Computed values

Q: What does r²SCAN give for IrRuSc$_{2}$ in P4/mmm, #123 (remark: without LO-TO splitting)?
A: The maximum zone-center phonon frequency (no LO-TO splitting) is 332 1/cm.

Task: estimate the PET-OMat-S (machine-learned potential) result for Cl$_{6}$Na$_{2}$PbSr in R3, #146 (remark: without LO-TO splitting).
Answer: maximum zone-center phonon frequency (no LO-TO splitting) 214 1/cm

Q: What does PET-OMat-S (machine-learned potential) give for InO$_{6}$Sr$_{2}$Ta in Fm$\bar{3}$m, #225 (remark: without LO-TO splitting)?
A: The maximum zone-center phonon frequency (no LO-TO splitting) is 840 1/cm.

Task: estimate the r²SCAN result for ScZr4Cd in Cmmm (on the lattice of ScZr4In) (remark: without LO-TO splitting).
Answer: maximum zone-center phonon frequency (no LO-TO splitting) 196 1/cm